Calculated properties

Formula; System; Functional; Remark; C 1s binding energy (referenced to the vacuum level of the adsorbate-free surface, calibrated to one measured line) [eV]
low-cristobalite SiO2 (101) facet terminated by single silanols at 4.9/nm²; "C atom (in C8H21HfN2O; bonded to 3 H and C; one of 4 alike) of the adsorbed product of the step O-Hf(NEt2)3* + H2O → O-Hf(NEt2)2(OH)* + HNEt2 (earlier: Hf(NEt2)4 binds at O-H and loses NEt2 as HNEt2), coverage 0.61 per nm²"; PBEsol ΔSCF on r²SCAN+rVV10 geometries; "its lab check passed, but had no case like this; the product may have lower forms"; 289.96